DFT results

Task: estimate the DFT (r2SCAN) result for CoAuIn [Imma].
Answer: crystallographic density Dx 10.88 g/cm3, mean distance to the closest neighbouring atom 2.659 Å, a-axis lattice constant 5.461 Å, b 6.774 Å, c-axis lattice parameter 6.117 Å and mean Co-site bond distance (CN = 10) 2.673 Å

Task: estimate the AM05 result for W3MoGe2Si6 [Pm] (+1% uniaxial strain along [010]).
Answer: theoretical band-gap energy 0.00 eV